Simulation summary

Crystal, Symmetry, System, Theory, Remark, Result
surface reaction cyclo[CCH(O)CH2CH2CCHCH2CH2](ads) → cyclo[CCH(O)CH2CH2CCHCH2CH](ads) + H(ads) on Ru(0001), -, -, RPBE//rev-vdW-DF2, -, forward activation barrier from the adsorbed reactant 0.38 eV
a-Al2O3, -, "one N2 molecule, at the limiting aperture of a single model cell, centered 1.42 Å from the closest atom of the undeformed glass, with a nearest contact of 1.99 Å from diffusant N to network Al", r²SCAN+rVV10, "a learned potential made the glass; bonds of the glass change; for the intact gas, which may also react with the glass; one of the path's saddles is unconfirmed, so the barrier may be too low; a lower path may be missing", "diffusion jump length λ 1.0 Å; greatest start-to-end displacement of an atom of the glass matrix in the activated hop 1.8 Å; activation energy for that single hop out of the shallower well (coarser computational settings) 0.82 eV; diffusion barrier of that individual hop from its more stable site, with coarser settings 1.24 eV"
TaSi2 (tantalum silicide), "P6222, no. 180", substitutional tungsten on the silicon site (W_Si), DFT (r2SCAN), -, "defect relaxation volume (243-site supercell) 6.7 Å3; minimum interatomic distance between the defect atom and Si 2.62 Å; Δr(W), displacement of the defect atom from the site centre 0.17 Å; Bader charge of the W defect atom -0.07 e"
H interstitial in low-density amorphous InGaZnO4 (5.53 g/cm³), -, -, HISS, "a learned potential made the glass; not checked against measurements; leaves out levels buried in the valence band; some of its traps are shallow in r2SCAN, and may ionise in a larger cell", "standard deviation over sites of the filled Kohn-Sham defect level (charge -1, as a hydroxyl beside two trapped electrons) 0.48 eV"
freestanding (110)-oriented monoclinic Hf0.5Zr0.5O2 (P21/c) thin film with a thickness of 8 cation layers, -, "2 H2O adsorbed on each side of the slab per 38 Å² cell, alternating Hf and Zr cation planes", PBEsol on r²SCAN+rVV10 geometries, not checked against measurements, "formation energy relative to monoclinic P21/c bulk and gas-phase H2O at 0 K 35.6 meV per cation; bulk energy difference ΔE, parent phase minus monoclinic (P21/c) phase 0.1 meV per cation"
"180° domain wall parallel to (10-10) in CuI (wurtzite, P6_3mc)", -, "m-plane IDB*, +3% basal-plane biaxial strain", HSE06 on r²SCAN+rVV10 geometries, not checked against measurements; small changes of the gap are unreliable, "calculated E_gap (of a single domain, on the supercell's k-mesh) 2.60 eV; calculated E_gap (with the walls, on the supercell's k-mesh) 2.57 eV; valence-band edge shift with respect to the single domain -0.04 eV; ΔE_c relative to a single domain -0.07 eV"
"initially bare Si0.5Ge0.5(100), with buckled dimers (p(2×2)), after adsorbing 1.6 Br per nm²", -, "reaction Br(g) → Br(surface), 1.23 nm² surface cell", HSE06//r²SCAN+rVV10, r2SCAN+rVV10 missed its lab check on metals; one random arrangement of the alloy, mean energy change of the reaction on going from zero to this coverage -3.15 eV
α-quartz SiO2, "P3221, no. 154", "substitutional selenium on the oxygen site (Se_O), net spin moment: 1 μB for charge +1, 0 μB for charge 0", DD-r²SCAN, -, "mass-weighted lattice relaxation ΔQ between the +1 and 0 charge states 1.79 amu^½ Å; max. atomic displacement, +1/0 0.12 Å"
a free-standing (001) film of 2 cation layers cut from tetragonal (P42/nmc) HfO2, -, "indexed on a 3.6 × 3.6 × 5.2 Å cell, with 2 × (O replaced by 2 F) on each face per 25 Å² cell", HSE06 on r²SCAN+rVV10 geometries, "not checked against measurements; the film left that phase as it relaxed, and what it became depends on the search; the k-mesh can miss a band edge", average ionization potential of the two surfaces 8.89 eV; χ (mean of both faces) 2.31 eV; calculated E_gap (counting any surface states) 6.58 eV
non-crystalline In–Ga–Zn oxide with [In]:[Ga]:[Zn] = 4:2:3, -, "Zn atom (bonded to 4 O; 3.24 Å from the defect) at interstitial H (charge -1; as a hydroxyl; nearest metals Zn at 2.5 Å, Zn at 2.5 Å, In at 2.6 Å, In at 2.9 Å and In at 3.0 Å)", LAK on r²SCAN geometries, "such values missed their lab check; a learned potential made the glass; it may ionize in a larger cell; metals trap two of the electrons, and in HSE06 such forms are almost never as stable as charge +1", ⁶⁷Zn quadrupole coupling C_Q (eQV_zz/h) -11.2 MHz
N on O's site in amorphous In-Zn oxide (In:Zn = 1:2), -, "charge -1, as a nitride ion, with N bonded to Zn at 1.87 Å, Zn at 1.89 Å, Zn at 1.89 Å, Zn at 1.98 Å", DFT (r2SCAN), a learned potential made the glass; in a larger cell the conduction band may take its electrons, highest harmonic frequency from a partial Hessian of the defect atoms only 699 cm^-1; q_Bader of that N -1.47 e
interstitial H in amorphous In-Ga oxide (In:Ga = 1:5), -, "180-atom sample no. 8, Fermi level at the conduction band minimum, against ½H2", HSE06 (relaxed in HSE06), "a learned potential made the glass; the activation energy is too high, to judge by measurements", ΔE_f(min) + ΔE_m(long-range) for charge state +1 0.83 eV
zinc at a coherent Σ3 (111)[1-10] twin boundary in face-centered cubic copper, -, "Cu-site substitution, solute areal density 3.01 nm⁻²", PBEsol + Landauer transport, the same calculation in r2SCAN missed its lab check on pure metals' clean boundaries; the solute hardly binds there; the solute's site lies off the boundary plane; may not be converged, ΔRA relative to the clean boundary 0.0019 fΩ m²; resistance-area product 0.0285 fΩ m²; mean electron reflection probability 3.08 %; Landauer G/A 1.080 ×10¹⁵ S/m²
"free-standing TiO2(101) thin film (rutile, P42/mnm, 2 cation layers)", -, nothing adsorbed on either face, one-shot HSE06 on r²SCAN+rVV10 orbitals and geometries, not checked against measurements; one-shot gaps come out too wide in this compound; the k-mesh can miss a band edge, χ (mean of both faces) 3.51 eV; calculated E_gap (counting any surface states) 4.44 eV
"Ti at the Rh/TaN coincidence phase boundary, (111) plane of Rh against the Ta-terminated (0001) plane of WC-type TaN", -, "A = 1.00 nm² per solute, coincidence lattice of 16:13 surface meshes, azimuthal rotation 13.9°, TaN strained by 1.5% and 1.5%", DFT (r2SCAN), "not checked against measurements; an idealized interface, with no sites tried inside the TaN; the host has moments that may be an artifact; the conductor would break within itself first", "free-surface segregation energy of a substitutional solute in bulk rhodium, segregated to the TaN fracture surface (negative if bound) 2.18 eV"
intermediate of the gas-phase reaction SiCl(CH3)3 + Si(NH2)4 → Si(CH3)3(NH2) + SiCl(NH2)3, -, "singlet, whose only reacting bonds are the old Si-N and the new Si-N; second reactant: a molecular model of an amino group; surface modeled: silicon nitride", ωB97X-D3(BJ), -, Si-Cl bond distance (bond that forms during the reaction) 3.41 Å; bond order (Mayer) of the Si–Cl bond formed on going from reactants to products 0.11
F-terminated Si(111) (one F per surface Si atom), -, "etch step (*Si)2SiF2 + H2O(g) → (*Si)SiF2(OH) + *SiH (H2O breaking the Si-Si back bond; once the site has reacted with 1 F2), 1.15 nm² surface cell", r²SCAN+rVV10, an adsorbed atom starts beneath the surface, ZPE correction to the reactant adsorption energy 0.08 eV
β-Si3N4(0001) terminated with 6.0 OH nm⁻² and 6.0 NH nm⁻², -, "ordered monolayer of the aminosilane C22H49NSi (O-H* + R-SiMe2(NMe2) → O-SiMe2R* + HNMe2, R = octadecyl), 2 × 10¹⁴ molecules/cm², 1 per cell", rev-vdW-DF2, this kind of calculation missed its lab check; such changes were mostly too negative, "surface-dipole contribution to the work function change on coating (vacuum-level step, no band bending) -1.06 eV"
reaction in which H2O2 in water oxidizes the silicon–tin bond of the SiGeSn model cluster Si(OH)3-SnH3, -, multistep oxidation in 1 M etchant with 3 extra explicit solvent waters, LC-ωPBE-D3(BJ)/SMD//B3LYP-D4, this method missed its lab check; the vibrations don't confirm a saddle, Gibbs free energy change at 25 °C from the separated reactants to transition state 1 (Si-O bond-forming step) 60.7 kJ mol⁻¹
single Br_Si defect 2.7 Å beneath the Si-terminated IrSi(011) surface, -, axes chosen so that b < a < c, r²SCAN+rVV10 on rescaled rev-vdW-DF2 geometries, "the same calculation in rev-vdW-DF2 missed its lab check on pure metals; a whole plane shifted sideways, so it may depend on the slab's size; reference state: a whole plane shifted sideways, so it may depend on the slab's size", "solute segregation energy (zero at the corresponding site 4.5 Å deep, negative where this site is more stable) 0.73 eV"
4H-SiC, "P63mc, no. 186", "substitutional selenium on the carbon site (Se_C), polytype 4H, site C_h, q = +2, N_def = 1E20 cm^-3, carrier scattering excluded, direction-averaged", r²SCAN + T-matrix and Boltzmann transport, this method missed its lab check on dopants that give free carriers; the defect's scattering is probably a little low, κ_L at 200 K 293 W m-1 K-1; κ_L at 400 K 131 W m-1 K-1; κ_L at 600 K 90.1 W m-1 K-1
dissociation of adsorbed HCl into Cl* and H* on Ir(111) at a Cl precoverage of 6.8 nm⁻², -, surface cell area 1.03 nm², r²SCAN+rVV10//rev-vdW-DF2, the same calculation in rev-vdW-DF2 missed its lab check on clean surfaces' barriers; any barrier to entering the layer is left out, "E_a,app (from the gas-phase reactant) -0.33 eV"
an extra Co atom in amorphous HfO2, -, "charge +2, Fermi level at mid-gap, mean over cells' lowest sites", PBEsol on r²SCAN geometries, not checked against measurements; a learned potential made the glass, formation energy with μ_Co = E(bulk Co) 1.73 eV; E_sol vs. isolated Co atom -4.09 eV
[Cr(C3H4N2)(OH)(H2O)4]2+ cation in aqueous media, -, "octahedral, quartet, ligand bound by 1 ring N, protonated at ring N; ligand, in any protonation state: pyrazole", B3LYP-D4/C-PCM with no outer waters, -, length of the bond between Cr and the ring N of the ligand 2.022 Å; Cr–O distance to the hydroxido ligand 1.864 Å; distance from Cr to the nearest coordinated water oxygen 2.028 Å; largest Cr–O_w bond distance 2.078 Å